With DFT (r2SCAN), we obtain for CaAgF6 in C2/m an electrons per atom (filled shells, Ag 4d) of 8.6, a band centre from the valence band top (filled shells, Ag 4d) of -4.76 eV, an electrons per atom (filled shells, F 2p) of 5.6 and a band centre from the valence band top (filled shells, F 2p) of -2.45 eV. With DFT (r2SCAN), we obtain for ordered Zn2Ga0.5Al0.5 in Pmmm an electrons per atom (filled shells, Al 3p) of 3.1 and a band centre from the Fermi level (filled shells, Al 3p) of -4.35 eV. Calculations on C7H6BrN3O in P-1 with r2SCAN+rVV10 yield an electrons per atom (filled shells, C 2p) of 2.6, a band centre from the valence band top (filled shells, C 2p) of -6.03 eV, an electrons per atom (filled shells, H 1s) of 0.6, a band centre from the valence band top (filled shells, H 1s) of -6.59 eV, an electrons per atom (filled shells, O 2p) of 4.7 and a band centre from the valence band top (filled shells, O 2p) of -4.03 eV. With DFT (r2SCAN), we obtain for ScMg2Ag6 in C2/c an electrons per atom (filled shells, Sc 3d) of 1.9, a band centre from the Fermi level (filled shells, Sc 3d) of -2.06 eV, an electrons per atom (filled shells, Ag 4d) of 9.8 and a band centre from the Fermi level (filled shells, Ag 4d) of -5.26 eV.